{"formula": "alpha-Al2O3", "sg": "R-3c", "case": "P on Al's site, net spin 0 μB at charge +2 and 1 μB at charge +1", "xc": "HISS", "remark": "one charge is never the lowest (negative U); from an extrapolated curve; such barriers missed their lab check, and real ones can be far lower", "classical electron capture barrier at charge +2 from the configuration coordinate diagram [eV]": 0.01, "Marcus barrier height for electron trapping at the defect with charge +2 [eV]": 0.01, "nonradiative hole capture barrier in the Marcus approximation, charge state +1 before capture [eV]": 0.50}
{"formula": "monoclinic HfO₂", "sg": "P2₁/c", "case": "Ti-for-Hf substitution, net spin 1 μB at charge -1 and 2 μB at charge -2", "xc": "HISS", "remark": "such barriers missed their lab check, and real ones can be far lower", "classical electron capture barrier at charge -1 from the configuration coordinate diagram [eV]": 0.03, "Marcus barrier height for electron trapping at the defect with charge -1 [eV]": 0.03}
{"formula": "4H-SiC", "sg": "P6₃mc", "case": "Ir interstitial, net spin 1 μB at charge 0 and 0 μB at charge -1", "xc": "DD-r2SCAN", "remark": "such barriers missed their lab check, and real ones can be far lower", "classical electron capture barrier at charge 0 from the configuration coordinate diagram [eV]": 0.44, "Marcus barrier height for electron trapping at the defect with charge 0 [eV]": 0.30, "nonradiative hole capture barrier in the Marcus approximation, charge state -1 before capture [eV]": 1.15}
{"formula": "Ga1 N1", "case": "Ru interstitial, net spin 1 μB at charge +1 and 0 μB at charge 0, in a metastable form at charge 0", "xc": "DD-r2SCAN", "remark": "one charge is never the lowest (negative U); the carrier changes its orbital on the way; from an extrapolated curve; such barriers missed their lab check, and real ones can be far lower", "classical electron capture barrier at charge +1 from the configuration coordinate diagram [eV]": 0.30, "Marcus barrier height for electron trapping at the defect with charge +1 [eV]": 0.25, "classical barrier to hole trapping by the defect in charge state 0, from configuration-coordinate curves [eV]": 1.79, "nonradiative hole capture barrier in the Marcus approximation, charge state 0 before capture [eV]": 0.95}
{"formula": "beta-Si₃N₄", "case": "Au-for-Si substitution, net spin 0 μB at charge -1 and 1 μB at charge -2, in a metastable form at charge -1", "xc": "HSE06", "remark": "a lower electronic state was found; from an extrapolated curve; such barriers missed their lab check, and real ones can be far lower", "classical barrier to hole trapping by the defect in charge state -2, from configuration-coordinate curves [eV]": 1.06}
{"formula": "Si", "case": "Au–Al complex (Au_Si–Al_Si), net spin 1 μB at charge -1 and 0 μB at charge -2", "xc": "DD-r2SCAN", "remark": "such barriers missed their lab check, and real ones can be far lower", "classical electron capture barrier at charge -1 from the configuration coordinate diagram [eV]": 0.00, "Marcus barrier height for electron trapping at the defect with charge -1 [eV]": 0.00, "nonradiative hole capture barrier in the Marcus approximation, charge state -2 before capture [eV]": 1.48}
{"formula": "beta-Ga2O3", "sg": "C2/m", "case": "Cr on Ga's site, on the Ga site with 6 O neighbours at a mean 2.00 Å, net spin 2 μB at charge +1 and 3 μB at charge 0", "xc": "r2SCAN", "remark": "such barriers missed their lab check, and real ones can be far lower", "classical electron capture barrier at charge +1 from the configuration coordinate diagram [eV]": 0.50, "Marcus barrier height for electron trapping at the defect with charge +1 [eV]": 0.62}